DFT results

r²SCAN gives a substitutional Ni impurity at the Pt site in PtRu in P4/nmm (1 out of 16) a density of states N(E) averaged over approximately E_F ± 0.4 eV of 0.901 states/eV per atom.

OFR2 gives the neutral N interstitial in TiZrCSe in P-6m2 (32 atoms per supercell) a density of states N(E) averaged over approximately E_F ± 0.4 eV of 0.319 states/eV per atom.

r²SCAN gives a neutral Mg vacancy defect (next to 10 Mg and 2 Zn) in ZnMg14Si in P-6m2 (32 atoms per supercell) a density of states N(E) averaged over approximately E_F ± 0.4 eV of 0.369 states/eV per atom.

HSE06 gives AgAu6Zr in C2/m a density of states N(E) averaged over approximately E_F ± 0.4 eV of 0.320 states/eV per atom.

GGA-PBEsol predicts that Pb substituting for Fe (4-fold site) in magnetite (Fe3O4) in Fd-3m (16.7% Pb) has a density of states N(E) averaged over approximately E_F ± 0.4 eV of 0.750 states/eV per atom, a spin polarisation near the Fermi level of -37.87 %, a net spin magnetisation per cell of 22.1 μ_B and a largest local magnetic moment (spin contribution) of 3.724 μ_B.

r²SCAN predicts that a substitutional Bi impurity at the Cu site in ZnCuO2 in P3m1 (11.1% Bi doping) has a density of states N(E) averaged over approximately E_F ± 0.4 eV of 0.630 states/eV per atom.

r²SCAN gives CuAgCo2 in P3m1 a density of states N(E) averaged over approximately E_F ± 0.4 eV of 0.625 states/eV per atom, a spin polarisation near the Fermi level of -57.22 % and a largest local magnetic moment (spin contribution) of 2.030 μ_B.

HSE12s predicts that TiSb in P213 has a density of states N(E) averaged over approximately E_F ± 0.4 eV of 0.443 states/eV per atom.

HSE06 predicts that a neutral Ga-on-Se antisite (next to 1 Ga and 3 In) in Ga3In3Se8 in R-3m (28 atoms per supercell) has a density of states N(E) averaged over approximately E_F ± 0.4 eV of 0.187 states/eV per atom.

r2SCAN+D3(BJ) predicts that Br substituting for Se (next to 3 W) in TaWS2Se2 in R3m (1 in 8) (remark: doubtful: the average over energy may be far from the value at the Fermi level itself, and can even change the other way) has a density of states N(E) averaged over approximately E_F ± 0.4 eV of 0.363 states/eV per atom.

r²SCAN gives Cu2LaAsP in Cmcm a density of states N(E) averaged over approximately E_F ± 0.4 eV of 0.355 states/eV per atom and a LaCu2P2–LaCu2As2 mixing energy (I4/mmm endmembers as reference) of 0.968 meV per atom.

r²SCAN gives a substitutional In impurity at the Sn site in SnGe2 in I4_1/amd (1 out of 10) a density of states N(E) averaged over approximately E_F ± 0.4 eV of 0.153 states/eV per atom.

GGA-PBEsol gives a neutral O vacancy defect (site 3 of 4) in Mn3TeO8 in P2 (24 atoms per supercell) a density of states N(E) averaged over approximately E_F ± 0.4 eV of 0.359 states/eV per atom, a spin polarisation near the Fermi level of 2.74 %, a net spin magnetisation per cell of 19.96 μ_B and a largest local magnetic moment (spin contribution) of 3.046 μ_B.

HISS predicts that Ta3Mo in P-1 has a density of states N(E) averaged over approximately E_F ± 0.4 eV of 0.804 states/eV per atom.

r2SCAN-L gives LiPtCa2 in Cm a density of states N(E) averaged over approximately E_F ± 0.4 eV of 0.545 states/eV per atom.

GGA-PBEsol predicts that Pt4Ti3PdSi2Ge2 in I4mm has a density of states N(E) averaged over approximately E_F ± 0.4 eV of 0.482 states/eV per atom and a Pt2Pd2SiGe–Pt2Ti2SiGe mixing energy (P4mm endmembers as reference) of 33.99 meV per atom.

r2SCAN+SOC predicts that Al5Ru6Ti in Cmmm has a density of states N(E) averaged over approximately E_F ± 0.4 eV of 0.695 states/eV per atom.

SG4 gives AlZn3Sr2 in P-6m2 a density of states N(E) averaged over approximately E_F ± 0.4 eV of 0.652 states/eV per atom.

GGA-PBEsol predicts that a neutral Rh vacancy defect (site 1 of 3) in Al4NiRh5 in P4/mmm (40 atoms per supercell) has a density of states N(E) averaged over approximately E_F ± 0.4 eV of 0.630 states/eV per atom, a spin polarisation near the Fermi level of -34.47 %, a net spin magnetisation per cell of 5.614 μ_B and a largest local magnetic moment (spin contribution) of 0.829 μ_B.

optB86b-vdW gives YbCr2Si2 in I4/mmm (remark: 4f moments left out) a density of states N(E) averaged over approximately E_F ± 0.4 eV of 0.871 states/eV per atom, a spin polarisation near the Fermi level of 10.07 % and a largest local magnetic moment (spin contribution) of 0.143 μ_B.

GGA-PBEsol gives a substitutional Mg impurity at the Bi site in Bi4Au2Ba in P4_2/mnm (12.5% Mg doping) a density of states N(E) averaged over approximately E_F ± 0.4 eV of 0.442 states/eV per atom.

HSE06 gives a substitutional Li impurity at the Cu site (site 1 of 2) in permingeatite (Cu3SbSe4) (1 out of 12) a density of states N(E) averaged over approximately E_F ± 0.4 eV of 0.096 states/eV per atom.

HSE06 predicts that a substitutional Pt impurity at the Pd site (10-fold site) in Pd2Co2Ti3As4 in Pm (1 out of 6) has a density of states N(E) averaged over approximately E_F ± 0.4 eV of 0.288 states/eV per atom.

LDA gives the neutral O self-interstitial in Y3O in P6_322 (24 atoms per supercell) a density of states N(E) averaged over approximately E_F ± 0.4 eV of 1.073 states/eV per atom.

LDA gives In2AlCu9 in Immm a density of states N(E) averaged over approximately E_F ± 0.4 eV of 0.262 states/eV per atom.

BEEF-vdW gives Mg3Cu8In in Cm a density of states N(E) averaged over approximately E_F ± 0.4 eV of 0.390 states/eV per atom.

SG4 predicts that ZnCuAgY3Mg3 in P-6 has a density of states N(E) averaged over approximately E_F ± 0.4 eV of 0.842 states/eV per atom.

r²SCAN gives Co3Si4 in C2/m a density of states N(E) averaged over approximately E_F ± 0.4 eV of 0.703 states/eV per atom.

r²SCAN predicts that a substitutional W impurity at the Mo site (site 2 of 2) in Mo3K2As3 in P-6m2 (1 out of 12) has a density of states N(E) averaged over approximately E_F ± 0.4 eV of 0.501 states/eV per atom.

GGA-PBEsol gives a substitutional Pd impurity at the Cu site (site 3 of 3) in SnGa3Cu4Sr2 in P-4m2 (25% Pd doping) a density of states N(E) averaged over approximately E_F ± 0.4 eV of 0.472 states/eV per atom.

HSE12s gives V substituting for Ti in TiS in P-6m2 (1 in 18) a density of states N(E) averaged over approximately E_F ± 0.4 eV of 0.171 states/eV per atom.

WC predicts that HfNi2B2 in I4/mmm has a density of states N(E) averaged over approximately E_F ± 0.4 eV of 0.543 states/eV per atom.